ωB97M-V/SMD//B3LYP-D4 predicts that Si–Si bond cleavage by aqueous HF2⁻ at the (100)-like SiH(OH)-Si edge site of the H-terminated Si10 cage cluster (extra explicit waters: 3, etchant: 1 M, mechanism: associative) (remark: this method missed its lab check; the vibrations don't confirm a saddle) has a Gibbs energy barrier at 25 °C (largest rise from the reactants or any minimum reached first) of 51.3 kJ/mol, a log10 of the Eyring rate per bond in s⁻¹ (25 °C, 1 mol/L of etchant) of 3.8 and a log10 of the second-order Eyring rate constant per bond in L mol⁻¹ s⁻¹ (25 °C, dilute limit) of 3.8.